First-principles data

Compound  Case  Method  Remark  Result
α-cristobalite SiO₂(101) with 4.9 nm⁻² of single (non-geminal) silanols and 4.9 nm⁻² of added HF  recoil ejection of F from the surface, kick along the outward normal to the F atom, which has no covalent bonds to the surface and lies 1.97 Å below the highest atom, 1.63 nm² cell at 0 K, one trajectory after a recoil of 3.608 eV  r2SCAN molecular dynamics  may be off, as the trajectory didn't conserve energy well  angle between the HF velocity and the surface normal at the moment of escape 13 deg; E_trans,∥(HF) on clearing the surface 0.03 eV; internal kinetic energy of HF at the moment of escape 0.22 eV; total kinetic energy of the slab atoms at the moment the HF comes clear 0.75 eV; maximum slab-atom displacement d_max as the HF clears the surface 2.54 angstrom
reconstructed bare monoclinic HfO₂(001) with 0.9 nm⁻² of O sites then each taken by 2 Br  recoil ejection of Hf from the surface, one trajectory following a 14.96 eV push of Hf directly away from the surface along its normal, 5 Hf-O and 1 Hf-Br bonds holding it, 1.92 Å beneath the uppermost atom, 1.06 nm² cell at 0 K  r2SCAN molecular dynamics  may be off, as the trajectory didn't conserve energy well  angle between the HfO₂ velocity and the surface normal at the moment of escape 35 deg; E_trans,∥(HfO₂) on clearing the surface 0.36 eV; internal kinetic energy of HfO₂ at the moment of escape 1.14 eV; total kinetic energy of the slab atoms at the moment the HfO₂ comes clear 1.95 eV; maximum slab-atom displacement d_max as the HfO₂ clears the surface 2.04 angstrom